First-principles data

r2SCAN gives F6Li2Ru in P42/mnm a Ru–F nearest-neighbor distance of 1.89 angstrom and a Li–F nearest-neighbor distance of 1.98 angstrom.
r2SCAN gives Ca2MgPt2 in Immm an rms atomic displacement of calcium per Cartesian direction at 0 K of 0.052 angstrom, an rms atomic displacement of magnesium per Cartesian direction at 0 K of 0.057 angstrom and an rms atomic displacement of platinum per Cartesian direction at 0 K of 0.035 angstrom.
r2SCAN and PBEsol+U gives CrInMgS4 in Imma a strongest IR peak position of 245 cm^-1, an intensity of the strongest infrared line of 514 km/mol, a total infrared intensity of 2667 km/mol and a maximum polar-mode LO frequency ω_LO of 398 cm^-1.
r2SCAN predicts that S4SrTb2 in Pnma (at 300 K) has a κ_L ∥ a (within one 100 nm grain) of 0.87 W/(m K), a lattice thermal conductivity along the b axis within a single 100 nm grain of 2.5 W/(m K) and an intragrain lattice thermal conductivity along c for a grain size of 100 nm of 1.2 W/(m K).
r2SCAN gives SrS3 in P-421m a square root of the c-axis mean-square displacement (MSD) of Sr at 298 K of 0.102 angstrom, a 298 K rms displacement ⟨u_⊥c²⟩^(1/2) of strontium atoms of 0.130 angstrom, a square root of the c-axis mean-square displacement (MSD) of S at 298 K of 0.117 angstrom and a 298 K rms displacement ⟨u_⊥c²⟩^(1/2) of sulfur atoms of 0.106 angstrom.
r2SCAN gives B2CaO6Zr in R-3 (at 300 K) a κ_L along a of 7.9 W/(m K), a κ_L along b of 7.9 W/(m K) and a c-axis phonon thermal conductivity k_ph of 5.1 W/(m K).
r2SCAN+rVV10 gives AgSeTeY in Cmm2 (remark: without LO-TO splitting) a top zone-centre optical mode of 189 cm^-1.
r2SCAN + SOC predicts that holes in Zn2SnF6 in P-31m has a Seebeck coefficient at 600 K and a carrier concentration of 1e+18 cm⁻³ of 669 uV/K, a Seebeck coefficient at 600 K and a carrier concentration of 1e+19 cm⁻³ of 472 uV/K, a Seebeck coefficient at 600 K and a carrier concentration of 1e+20 cm⁻³ of 278 uV/K and a Seebeck coefficient at 600 K and a carrier concentration of 1e+21 cm⁻³ of 118 uV/K.